{"compound": "TeO3 (tellurium(VI) oxide)", "space_group": "No. 63", "method": "an estimate of the branch point (r²SCAN+rVV10)", "E_BP − E_VBM [eV]": 2.98}